First-principles data

Formula  Symmetry  System  Method  Result
RbIn4I5  I4/m, no. 87  +2.25% (001) biaxial strain  DFT (PBEsol)  lowest zone-center optical phonon frequency (negative if imaginary) 23.49 cm-1
LuScS2F2  Imma, no. 74  -  r2SCAN meta-GGA  heat of formation -3.13 eV/atom
Nb3Ta4Mo  P4/mmm  -  PET-OMat-S (machine-learned potential)  volume 17.9 Å³ per atom
InAl4As2Sb3  Cm  +2% uniaxial strain along [010], other dimensions held  optB88-vdW  calculated band gap E_g 0.89 eV
SrMg2In  F-43m  -  DFT (PBEsol)  shear modulus (VRH average) 18.83 GPa; VRH Young's modulus 47.63 GPa; elastic stiffness coefficient c11 48.58 GPa; elastic stiffness coefficient c12 26.42 GPa; elastic stiffness coefficient c44 26.85 GPa; orientationally averaged unscreened plasma frequency 4.986 eV
A15 iron  -  -  DFT (PBEsol)  lowest zone-center optical phonon frequency (negative if imaginary) 160.0 cm-1
GaAlAsSb  Pmc2_1, no. 26  -  r2SCAN meta-GGA  volume 25.9 Å³ per atom
In3AlAsSb3  P3m1, no. 156  -  r2SCAN+SOC  volume 32.0 Å³ per atom